{"formula": "tantalum vanadium oxide TaV3O6", "sg": "R3, #146", "xc": "r2SCAN+U+rVV10", "volume [Å3/atom]": 10.7}
{"formula": "Cu3AsS2", "sg": "Imm2, #44", "xc": "r2SCAN", "volume [Å3/atom]": 16.9}